Calculated properties

## Li16Sb2N8O in R-3
PW91 results
orientationally averaged effective hole mass (harmonic average): 0.833 m0

## SnPbGe3SiN8 in Pm
rSCAN results
remark: doubtful
orientationally averaged effective hole mass (harmonic average): 1.503 m0

## MgSO4 in Cmcm, -0.75% uniaxial strain along [010]
DFT-PBEsol results
remark: doubtful
orientationally averaged effective hole mass (harmonic average): 2.081 m0

## Mo2Nb2O11 in R-3m
LDA+U results
remark: doubtful
orientationally averaged effective hole mass (harmonic average): 2.122 m0